PBE0-D3(BJ)/SMD//B3LYP-D4 predicts that Ga–Sb oxidation by H2O2(aq) in GaSb modeled as the Ga(OH)2(H2O)-SbH2 cluster (stepwise oxidative pathway, 1 M etchant, 3 added explicit waters) (remark: this method missed its lab check; includes the metal's uptake of water; the metal may hold too few waters) has a Gibbs energy of the first transition state relative to the separated reactants (Ga-O forms, Ga-O breaks and 3 H transfers, 25 °C) of 38.0 kJ/mol. transition-state theory on HSE06-D3(BJ)//r2SCAN+rVV10 gives the ligand transfer F* + GaCl3 → Cl* + GaFCl2, which hands Cl to a top Al atom (originally bonded to 2 O and 2 F) on amorphous Al2O3 with 7.2 F per nm² (1.11 nm² cell) (remark: r2SCAN+rVV10 missed its lab check on barriers; a higher saddle may lie on the way; a lower path may exist; one patch of a glass that a learned potential made; the products lie above the transition state; the surface is metastable, as it has a lower form) a log10 of the rate in s⁻¹ at which a free site reacts over the barrier with the gas at 1 Torr, 350 °C of 3.6, a log10 of the first-order rate constant in s⁻¹ for reaction of the adsorbed reactant at 150 °C of -0.5, a log10 of the first-order rate constant in s⁻¹ for reaction of the adsorbed reactant at 250 °C of 2.0 and a log10 of the first-order rate constant in s⁻¹ for reaction of the adsorbed reactant at 350 °C of 3.7. r²SCAN gives the 16 O atoms (those within 4 Å of the defect) at an O vacancy holding one H (charge -1; as H on metal; the missing O was bonded to 1 In and 2 Ga; nearest metals Ga at 1.6 Å, In at 1.7 Å, Ga at 2.2 Å, Ga at 3.3 Å and In at 3.4 Å) in amorphous In-Ga oxide (In:Ga = 1:5) (remark: not checked against measurements; a learned potential made the glass; metals trap two of the electrons, and in HSE06 such forms are almost never as stable as charge +1; includes a lasting rearrangement of the glass; without the cell's charged background, about 0.2 eV higher per unit of positive charge) a mean initial-state O 1s core-level shift (CLS) in binding energy vs. the same atoms without the defect of -0.06 eV. r2SCAN on HSE06 geometries predicts that C(Si)-Si(C) in 4H-silicon carbide [P63mc] (4H polytype, charge +1, spin 1/2, on the hexagonal site of C and the quasi-cubic site of Si, about Cs symmetry, nucleus: Si with 1 C at 1.84 Å and 3 Si at 2.21 to 2.27 Å, part of the defect and with the most spin) has a Voronoi spin population of the atom of 0.252 electrons. r2SCAN+rVV10 predicts that Y-doped polar orthorhombic HfO2 (Pca2₁) with Y on 6.25% of cation sites and charge-compensating vacancies on 1.56% of O sites ((111) film biaxially strained by +1%, one Hf30Y2O63 SQS, P reversal in 32 f.u., lowest path found, path unconstrained) (remark: the saddle is unconfirmed) has a V_TS per cation of 33.61 Å3 and a calculated band gap E_g (at the transition state) of 4.40 eV. r²SCAN gives an O atom (bonded to 2 In and 1 Zn; 2.83 Å from the defect) at an O vacancy (charge +2; the missing O was bonded to 3 In and 1 Zn; nearest metals In at 2.3 Å, In at 2.3 Å, In at 2.6 Å, Zn at 2.7 Å and In at 3.3 Å) in a-In-Zn-O (cation ratio In:Zn = 2:1) (remark: not checked against measurements; a learned potential made the glass; includes a lasting rearrangement of the glass; without the cell's charged background, about 0.2 eV higher per unit of positive charge; with the core hole its sign may differ) an O 1s binding energy shift without final-state effects, relative to the O average in the defect-free film of -0.48 eV and an initial-state O 1s core-level shift (CLS) from the same atom's binding energy in the pristine structure of 0.21 eV. HSE06 gives near-interface N_O in an a-SiO2/a-InGaZnO4 stack (0.8 Å into the amorphous InGaZnO4 from interface 1, at a site bonded to 1 Ga + 1 In + 1 Si, Fermi level at the VBM of amorphous InGaZnO4, against N2 molecules and O2 molecules) (remark: one site in one model; not checked against measurements) a defect formation energy in charge state 0 of 4.60 eV and a defect formation energy in charge state -1 of 6.79 eV. HSE06 gives Si(In)-Zn(In) in bixbyite indium sesquioxide (charge +1, spin 1/2, on the In site with 6 O at a mean 2.19 Å and the In site with 6 O at a mean 2.19 Å, about C1 symmetry, nucleus: In with 5 O at 2.09 to 2.19 Å, 4.31 Å from the atom with the most spin) (remark: a lower, rearranged state exists; the isotropic part lacks core polarization) a smallest-magnitude principal value of the ¹¹⁵In hyperfine tensor of -16.9 MHz, an intermediate-magnitude principal value of the ¹¹⁵In hyperfine tensor of -17.6 MHz and a ¹¹⁵In HFC tensor principal value of greatest magnitude of -18.1 MHz. LC-ωPBE-D3(BJ)/SMD//B3LYP-D4 with no outer waters gives the aqueous conversion of [Sn(C3H2O4)(OH)3(H2O)]⁻ (distorted octahedral, singlet, ligand bound by 2 carboxyl O) to [Sn(C3H2O4)(OH)3(H2O)2]⁻ (octahedral, singlet, ligand bound by 1 carboxyl O) (balanced by liquid water; ligand, in any protonation state: malonate) (remark: not checked against measurements) a standard ΔG at 25 °C of 34.6 kJ mol⁻¹. r²SCAN gives a Ga atom (bonded to 5 O; to 4 O without the defect; 3.59 Å from the defect) at an O vacancy holding one H (charge +1; as H on metal; the missing O was bonded to 1 In, 1 Ga and 1 Zn; nearest metals Ga at 1.9 Å, In at 2.2 Å, Zn at 2.2 Å, Ga at 3.4 Å and Ga at 3.6 Å) in amorphous In-Ga-Zn oxide (In:Ga:Zn = 1:4:1) (remark: not checked against measurements; a learned potential made the glass; without the cell's charged background, about 0.2 eV higher per unit of positive charge; with the core hole its sign may differ) a Ga 1s binding energy shift without final-state effects, relative to the Ga average in the defect-free film of 0.54 eV and an initial-state Ga 1s core-level shift (CLS) from the same atom's binding energy in the pristine structure of 0.30 eV. harmonic transition-state theory on rev-vdW-DF2 predicts that the reaction Rh(EtCp)(cod)* + O* → Rh(cyclo[C(CHCH3)CHCHCHCH])(cod)* + OH* on Rh(100) (cod: 1,5-cyclooctadiene) (remark: this method missed its lab check on barriers; an adsorbate's ring lies on the surface, and has nearly left its metal) has a log10 of the site-normalized backward rate constant in s⁻¹ at unit coverages, 300 °C of -11.1. PBEsol predicts that a 5-atom Al cluster on TiN(111), with a full layer of F in the places of the next N (lowest form found, unreacted with the surface) (remark: the same calculation in r2SCAN+rVV10 missed its lab check; a larger cell may hold a lower, longer shape; rests on an intact structure that is metastable against reacting with the surface; an idealized termination) has a ΔE per atom relative to bulk metal of 1.77 eV, an E_bind per atom, free-atom reference (positive = stable) of 2.04 eV and a fragmentation energy into adsorbed clusters of 3 and 2 atoms of 2.95 eV. HSE06-D3(BJ)//r2SCAN+rVV10 gives the reaction PH3(g) + Cl* → PH2* + HCl(g) (exchange with a surface group; the molecule's H atom bonds to the surface group's Cl atom, and the rest of the molecule stays on the surface) at a surface In atom at the trench's edge on otherwise clean InAs(001)-β2(2×4) surface (next to an H-covered As atom, in-plane cell area 2.96 nm²) (remark: not checked against measurements) an E_ads of the unreacted molecule (negative = bound) of -0.97 eV, a reaction energy from separated reactants to separated products of 1.02 eV, a reaction energy at the most stable site found, from separated reactants to separated products of 0.58 eV, a reaction energy ΔE, separated reactants → adsorbed products (before desorption) of 0.37 eV and an energy cost of desorbing the gaseous product from the surface of 0.65 eV. HSE06-D3(BJ)//r2SCAN+rVV10 gives the ligand transfer F* + Al(CH3)3 → CH3* + AlF(CH3)2, which hands CH3 to a top Zn atom (originally bonded to 4 F and 1 O; already with 1 CH3 in place of as many F; already 4.5 Å from its original site) on surface-fluorinated wurtzite ZnO(10-10), θ(F) = 11.9 nm⁻² (1.34 nm² supercell) (remark: not checked against measurements; the surface is metastable, as it has a lower form) a ΔE of the deepest bound state found vs. the separated reactants of -2.26 eV and a reaction energy from the strongest-bound state located to the separated products of 1.86 eV. RPBE//rev-vdW-DF2 predicts that the reaction SiN(CH3)2* → N(CH3)2* + Si* on Ru/Si-terminated CsCl-type RuSi(110) precovered with 6.2 C per nm² (supercell area of 0.97 nm²) (remark: not checked against measurements; the surface itself rearranges; the layer rearranges into a higher form than its reference, and a lower one may exist; an adsorbed state may be short-lived; may include a further rebuilding of the surface) has a reaction energy for separately adsorbed reactants and products of -0.45 eV. r2SCAN-D4//ωB97X-D3(BJ) gives the product complex (PC) for the abstraction Si(OCH3)4(g) + O(g) → Si(OCH2)(OCH3)3(g) + OH(g) (triplet spin state) (remark: not checked against measurements) a ΔH(298 K) relative to separated reactants of -68.8 kJ mol⁻¹.